silicon (001) (clean, 2x1 reconstruction), band of the antisymmetric Si-H stretch of SiH2 bonded to Si (one mode per cell) at the reacting site after the step Si2H6(g) → Si2H5* + H* (at the two atoms of one dimer (bare Si and bare Si)), cell area 2.4 nm²
functional: DFT (PBEsol)
remark: the product may have lower forms
harmonic frequency: 2134 cm^-1

SiO2 (amorphous, surface OH: 4.1 nm⁻²), band of the bend of OH bonded to Si (mixed with the motion of the slab's own bonds; Si-O stretch of OH bonded to Si; the 3rd highest in wavenumber of 4 such; one mode per cell) at the reacting site before the step O-H* + SiMe3(NMe2) → O-SiMe2(NMe2)* + CH4, cell area 1.5 nm²
functional: r2SCAN+rVV10
remark: such values missed their lab check in r2SCAN+rVV10; one small patch, and a learned potential made the glass; less sure, as it couples to atoms that were held
harmonic frequency: 870 cm^-1